Simulation summary

1. BaSr2S3 [Immm, orthorhombic]: r2SCAN+rVV10 isochoric specific heat capacity (298 K) 0.348 J/(g K)
2. MnSeO3 [P21/c]: r2SCAN+U isochoric specific heat capacity (298 K) 0.534 J/(g K)
3. RbBi2Br7 [P-1, triclinic]: r2SCAN+rVV10 isochoric specific heat capacity (298 K) 0.230 J/(g K)
4. Mn(N2H4)(SO4) [Pccn, orthorhombic]: r2SCAN meta-GGA isochoric specific heat capacity (298 K) 0.830 J/(g K)
5. ZrP2S7 [Fddd, orthorhombic]: r2SCAN+rVV10 isochoric specific heat capacity (298 K) 0.554 J/(g K)
6. Zr2O(AsO4)2 [Cmce]: r2SCAN meta-GGA isochoric specific heat capacity (298 K) 0.496 J/(g K)
7. CaTm2S4 [Pnma, orthorhombic]: r2SCAN meta-GGA isochoric specific heat capacity (298 K) 0.319 J/(g K)
8. CuMoO3F2 [P21/m, monoclinic]: r2SCAN meta-GGA isochoric specific heat capacity (298 K) 0.550 J/(g K)
9. SrAg2SnSeS3 [P1, triclinic]: r2SCAN+rVV10 isochoric specific heat capacity (298 K) 0.315 J/(g K)
10. Mg(AsF6)2 [P-1]: r2SCAN+rVV10 isochoric specific heat capacity (298 K) 0.707 J/(g K)
11. SrAl2Sb2O7 [R32, rhombohedral]: r2SCAN meta-GGA isochoric specific heat capacity (298 K) 0.443 J/(g K)
12. MgSb4Te7 [P-3m1, trigonal]: r2SCAN+rVV10 isochoric specific heat capacity (298 K) 0.209 J/(g K)
13. Nd3CuGeS7 [P63, hexagonal]: r2SCAN meta-GGA isochoric specific heat capacity (298 K) 0.344 J/(g K)
14. Mn2SiSe4 [Pnma]: r2SCAN meta-GGA isochoric specific heat capacity (298 K) 0.358 J/(g K)
15. Mg3SiO4F2 [Pnma, orthorhombic]: r2SCAN meta-GGA isochoric specific heat capacity (298 K) 0.872 J/(g K)
16. TmVO4 [I41/amd, tetragonal]: r2SCAN meta-GGA isochoric specific heat capacity (298 K) 0.389 J/(g K)
17. Na3AlP2 [Ibam, orthorhombic]: r2SCAN meta-GGA isochoric specific heat capacity (298 K) 0.864 J/(g K)
18. Ba2Ta6O15(SeO3)2 [C2/m, monoclinic]: r2SCAN meta-GGA isochoric specific heat capacity (298 K) 0.320 J/(g K)
19. Ag2GeSeS2 [Cmc21]: r2SCAN meta-GGA isochoric specific heat capacity (298 K) 0.323 J/(g K)
20. ZnV2Te2O10 [P-1]: r2SCAN meta-GGA isochoric specific heat capacity (298 K) 0.480 J/(g K)
21. Y3AgO6 [P-1, triclinic]: r2SCAN meta-GGA isochoric specific heat capacity (298 K) 0.424 J/(g K)
22. rosiaite-type PbSb2O6: r2SCAN meta-GGA isochoric specific heat capacity (298 K) 0.309 J/(g K)
23. Ag6MgF8 [R-3, rhombohedral]: r2SCAN meta-GGA isochoric specific heat capacity (298 K) 0.418 J/(g K)
24. lithium formate monohydrate (CH3LiO3): r2SCAN+rVV10 isochoric specific heat capacity (298 K) 1.42 J/(g K)
25. KAu(IO3)4 [C2, monoclinic]: r2SCAN meta-GGA isochoric specific heat capacity (298 K) 0.374 J/(g K)
26. ZnS2O6F2 [P-3, trigonal]: r2SCAN+rVV10 isochoric specific heat capacity (298 K) 0.682 J/(g K)
27. NaFeF3 [Pnma]: r2SCAN+U isochoric specific heat capacity (298 K) 0.811 J/(g K)
28. Ag3AsO4 [C2/c, monoclinic]: r2SCAN meta-GGA isochoric specific heat capacity (298 K) 0.352 J/(g K)
29. BaB2S4 [P21/c, monoclinic]: r2SCAN meta-GGA isochoric specific heat capacity (298 K) 0.470 J/(g K)
30. BaMn(SeO4)2 [R-3, rhombohedral]: r2SCAN+U isochoric specific heat capacity (298 K) 0.469 J/(g K)
31. Sr2Co(BO3)2 [C2/m, monoclinic]: r2SCAN+U isochoric specific heat capacity (298 K) 0.537 J/(g K)
32. perovskite KNiF3 [Pm-3m]: r2SCAN+U isochoric specific heat capacity (298 K) 0.711 J/(g K)